Calculated properties

1. C₆H₁₀N₁₈O₂ (P1̄): r2SCAN+rVV10 average Bader volume per C atom 6.7 Å^3, average Bader volume per H atom 2.5 Å^3, average Bader volume per O atom 15.6 Å^3, average Bader volume per N atom 13.0 Å^3
2. Ca₇Pd₂Ag₂ (Imm2): r2SCAN meta-GGA average Bader volume per Ca atom 17.3 Å^3, average Bader volume per Pd atom 48.9 Å^3, average Bader volume per Ag atom 48.0 Å^3
3. Y3Ni7Ge4 (C2/m): r2SCAN meta-GGA average Bader volume per Y atom 14.1 Å^3, average Bader volume per Ni atom 14.2 Å^3, average Bader volume per Ge atom 17.6 Å^3
4. Rh4IrZn5 (P4/mmm): r2SCAN meta-GGA average Bader volume per Rh atom 16.1 Å^3, average Bader volume per Ir atom 17.8 Å^3, average Bader volume per Zn atom 10.2 Å^3
5. InTa₄Te₈ (F4̄3m): r2SCAN+rVV10 average Bader volume per In atom 23.2 Å^3, average Bader volume per Ta atom 16.5 Å^3, average Bader volume per Te atom 33.5 Å^3
6. Mg₁₄MnTiO₁₆ (Pmmm): r2SCAN+U average Bader volume per Mg atom 4.5 Å^3, average Bader volume per Mn atom 8.9 Å^3, average Bader volume per Ti atom 9.5 Å^3, average Bader volume per O atom 14.0 Å^3
7. KNiPu₂S₄ (Cmcm): r2SCAN meta-GGA average Bader volume per K atom 20.8 Å^3, average Bader volume per Ni atom 13.3 Å^3, average Bader volume per Pu atom 20.2 Å^3, average Bader volume per S atom 28.3 Å^3
8. InSnF₆ (Fm3̄m): r2SCAN meta-GGA average Bader volume per In atom 12.1 Å^3, average Bader volume per Sn atom 12.2 Å^3, average Bader volume per F atom 17.3 Å^3